DFT results

* cubic silver oxide: CHGNet 0.3.0 (machine-learned potential) (remark: doubtful: the cell is unstable against strain in DFT) elastic constant C11 50.95 GPa, elastic constant C12 52.00 GPa, elastic constant C44 -2.68 GPa
* WAl in No. 123: PET-OMat-S (machine-learned potential) (remark: doubtful: the cell is unstable against strain in DFT) elastic constant C11 393.2 GPa, elastic constant C12 78.13 GPa, elastic constant C13 120.7 GPa, elastic constant C33 276.0 GPa, elastic constant C44 69.61 GPa
* IrAl2 in No. 139: r²SCAN (remark: doubtful: the cell is unstable against strain in DFT) elastic constant C11 155.0 GPa, elastic constant C12 271.4 GPa, elastic constant C13 125.9 GPa, elastic constant C33 374.6 GPa, elastic constant C44 150.7 GPa
* ScAl2BAs4 in No. 156: PET-MAD-S 1.6 (machine-learned potential) elastic constant C11 109.4 GPa, elastic constant C12 40.14 GPa, elastic constant C13 45.61 GPa, elastic constant C33 173.0 GPa, elastic constant C44 -414.6 GPa